Calculated properties

formula	symmetry	method	C13 [GPa]	C33 [GPa]	C44 [GPa]	Poisson's ratio from the Hill-averaged bulk and shear moduli	isotropic aggregate VP [km s⁻¹]	isotropic aggregate VS [km s⁻¹]
RhKS2	P-3m1	DFT (PBEsol)	39.80	111.6	31.62	0.279	5.321	2.948